First-principles data

crystal & space group & case & theory & remark & result \\
\hline
Sr-Au-Al-Sn compound SrAu2AlSn & Imm2 & - & PBEsol & - & mean atomic volume 22.7 Å^3/atom \\
CaYAgTe3 (calcium yttrium silver telluride) & Cmcm & - & BEEF-vdW & - & formation energy per atom -1.14 eV per atom \\
Sc-Co compound Sc4Co & I4/m & - & MACE-MPA-0 (machine-learned potential) & without LO-TO splitting & highest-frequency Γ mode without LO–TO splitting 203 cm⁻¹ \\
Ce-Ru-Zn compound Ce2Ru2Zn & Immm & - & r2SCAN & - & theoretical density 9.255 g/cc; average distance from each atom to its closest neighbor 2.660 Å; lattice parameter a 4.417 Å; cell length b 5.836 Å; c-axis length 7.624 Å; mean distance d_avg of the 15 nearest atoms from the Ce site 3.242 Å \\
Sc2InN3 (scandium indium nitride) & P-3m1 & at 4 GPa & PBEsol & - & calculated minimum direct energy gap 2.052 eV \\
ordered Sr1.5Ca0.5SO & P4/mmm & - & r2SCAN & - & mean atomic volume 22.2 Å^3/atom \\
Y2BiSbS6 & Pm & - & r2SCAN & doubtful & total (electronic + ionic) dielectric constant 28.4 \\
ZrGeO4 (zirconium germanate) & Cmmm & -1.5% biaxial strain in the (010) plane & PBEsol on HSE06 bands + spin-orbit coupling & - & electron mobility averaged over all directions at 300 K 158.0 cm²/Vs; electron mobility at 300 K averaged over directions in the strained plane 190.3 cm²/Vs; electron mobility μe normal to the strain plane at 300 K 93.40 cm²/Vs \\
Ti2GaC & R3m & - & r2SCAN & without LO-TO splitting & highest-frequency Γ mode without LO–TO splitting 652 cm⁻¹ \\
SrCaSb (strontium calcium antimonide) & I4/mmm & - & PBEsol & without LO-TO splitting & highest-frequency Γ mode without LO–TO splitting 213 cm⁻¹ \\
ordered K0.5Na0.5TlSi & P4mm & - & PBEsol & - & G_VRH 8.73 GPa; VRH Young's modulus 23.67 GPa; C11 39.75 GPa; C12 32.90 GPa; C13 16.81 GPa; C33 38.25 GPa \\
Be2Zn3S2Se3 & R3m & - & PBE0 & - & calculated minimum direct energy gap 3.719 eV \\
Mg-Pd-Ga compound Mg2Pd2Ga & Immm & - & optB88-vdW & - & density of states within about 0.2 eV of the Fermi energy 0.359 states/eV per atom \\
Ca2PtSe (calcium platinum selenide) & P4/mmm & - & PBEsol & - & lowest optical phonon frequency at Γ (imaginary shown as negative) 40.88 cm⁻¹ \\
WSi5C6 & P3m1 & - & GFN1-xTB (tight binding) & - & density of states within about 0.4 eV of the Fermi energy 0.208 states/eV per atom; G_VRH 109.7 GPa; VRH Young's modulus 277.1 GPa; C11 345.0 GPa; C12 122.7 GPa; C13 102.2 GPa \\
Au2SnSTe2 & P3m1 & - & rev-vdW-DF2 & - & lowest optical phonon frequency at Γ (imaginary shown as negative) -83.06 cm⁻¹ \\